Computed values

- antipolar Pbca HfO2 (210) slab in vacuum (8 cation layers), bare slab, Miller indices for a 10.0 × 5.2 × 5.0 Å cell: r2SCAN+rVV10 (remark: the same calculation in HSE06 missed its lab check; the k-mesh can miss a band edge) mean bulk-based ionization potential (IP) of the top and bottom surfaces 6.39 eV